First-principles data

r2SCAN meta-GGA run on Pt5Zr3 (P4/mmm) finished: atomic volume = 18 Å³ per atom
r2SCAN meta-GGA run on AmNaO6Ra2 (Fm-3m) finished: atomic volume = 16 Å³ per atom
r2SCAN meta-GGA run on Au2BaCaZn2 (P-3m1) finished: atomic volume = 25 Å³ per atom
r2SCAN+rVV10 run on S10Ta4Ti (R3m) finished: atomic volume = 20 Å³ per atom
r2SCAN+rVV10 run on La4PS2Sn (P2/m) finished: atomic volume = 28 Å³ per atom
r2SCAN meta-GGA run on Y3Pd2Au (P4/mmm) finished: atomic volume = 22 Å³ per atom
r2SCAN meta-GGA run on SrFeN2 (P-1) finished: atomic volume = 14 Å³ per atom
r2SCAN meta-GGA run on Mg6PdGa2 (P-62m) finished: atomic volume = 19 Å³ per atom
r2SCAN+rVV10 run on Br6CsInNa2 (R3) finished: atomic volume = 33 Å³ per atom
r2SCAN meta-GGA run on MgAu6Zn6 (P6/mmm) finished: atomic volume = 16 Å³ per atom
r2SCAN meta-GGA run on SrPd4Zn2Al (R-3m) finished: atomic volume = 18 Å³ per atom
r2SCAN meta-GGA run on BiNi8Sc3 (P3m1) finished: atomic volume = 14 Å³ per atom
r2SCAN meta-GGA run on AlCu6Sn (P-6m2) finished: atomic volume = 13 Å³ per atom
r2SCAN meta-GGA run on BaMg5Zn2 (Immm) finished: atomic volume = 25 Å³ per atom
r2SCAN meta-GGA run on CuPt6W (P4/mmm) finished: atomic volume = 15 Å³ per atom
r2SCAN meta-GGA run on In2Pt9Rh (P4/mmm) finished: atomic volume = 16 Å³ per atom